{"compound": "NiSi2/Si (111) stack, with segregated Ga", "method": "r²SCAN with HSE06 band edges", "remark": "this method failed its lab check", "electron injection barrier [eV]": 0.69, "hole injection barrier [eV]": 0.43}